Simulation summary

Task: estimate the rSCAN result for Mg2ZrN2 in P-3m1, #164 (-3% uniaxial strain parallel to [0001]).
Answer: volume 13 Å3/atom